We ran r²SCAN+rVV10 on orthorhombic ZnGeN<sub>2</sub> (space group Pna2<sub>1</sub>, #33) and found that its modulus of rigidity (G) is 103 GPa and its elastic modulus (E) is 262 GPa.